LaPb2TaO6 (C2/m) was studied in DFT-PBEsol, where its average electron effective mass equals 0.36 m_0.
Within PBE+rVV10L, a sheet of NbWS4 is found to have an electronic DOS in a window of about ±0.2 eV centered on the Fermi energy of 0.455 states/eV per atom.
orthorhombic MoW2TaS8 (#25) (-3% uniaxial strain along [100], other dimensions held) was studied in rev-vdW-DF2, where its electronic DOS in a window of about ±0.4 eV centered on the Fermi energy equals 0.284 states/eV per atom, its E_strain equals 12.81 meV atom⁻¹ and its uniaxial normal stress (compression negative) equals -7.541 GPa.
Within PBE+D3(BJ), monoclinic PtNbTe4 (#10) (at 4.5 GPa) is found to have an atomic volume of 24.0 A^3/atom.
trigonal aluminium antimonate (#152) was studied in DFT-PBEsol, where its atomic volume equals 15.3 A^3/atom.
hexagonal ReSSe (#187) was studied in PBE+D3(BJ), where its atomic volume equals 17.9 A^3/atom.
monoclinic Ga2BeO4 (#11) (+3.6% biaxial strain in the (001) plane) was studied in GFN1-xTB (tight binding), where its E_strain equals 17.12 meV atom⁻¹ and its mean in-plane normal stress in the tension-positive convention equals 6.268 GPa.
Within DFT-PBEsol, rhombohedral Ni3CdCs4F12 (#166) (+3.6% biaxial strain in the (0001) plane, other dimensions held) is found to have a total magnetic moment per atom of 0.30 μB/atom.
AgAlPt3O8 (R3m) was studied in PW91, where its calculated min. direct gap equals 1.019 eV.
tetragonal Ba2Mn2Sb3Bi (#107) was studied in PET-OMat-S (machine-learned potential), where its formation enthalpy equals -0.40 eV per atom.
Within rev-vdW-DF2, tetragonal WAs (#109) is found to have a softest optical mode frequency at q = 0 (negative if unstable) of 98.78 cm^-1.
Within DFT-PBE, rhombohedral Ag2Li7N3 (#166) (+3.6% shear strain between [1-100] and [0001]) is found to have a calculated bandgap energy of 0.59 eV.
Within MACE-MPA-0 (machine-learned potential), orthorhombic Ni2RuMo (#47) is found to have a Debye temperature from elastic constants of 445.9 K.
tetragonal RbCs2I3 (#139) (+3% uniaxial strain along [001]) was studied in MACE-MPA-0+D3(BJ) (machine-learned potential), where its E_strain equals 3.391 meV atom⁻¹ and its uniaxial normal stress (compression negative) equals 0.635 GPa.
Within DFT-PBE, cubic InCoLa4 (#216) is found to have an atomic volume of 29.5 A^3/atom.
Within DFT-r2SCAN, InAu7O4 (C2/m) (remark: doubtful) is found to have a hole effective mass (harmonic mean over directions) of 1.030 m_0.